DFT results

We ran r2SCAN+rVV10 on a surface Ti atom (bonded to 2 F and 4 O, and to O of the adsorbate; 1.5 Å below the adsorbate-free surface's top heavy atom) beside intact adsorbed acetic acid on F-covered anatase TiO2(101) surface with 5.2 nm⁻² terminal and 5.2 nm⁻² bridging F (coverage 0.86 × 10¹⁴ cm⁻²) and found that its smallest bonded Ti–F distance is 1.81 Å, its longest Ti–F bond is 1.98 Å, its smallest bonded Ti–O distance is 1.89 Å, its longest Ti–O bond is 2.14 Å and its distance from surface Ti to the bonded O atom of the adsorbate is 2.14 Å.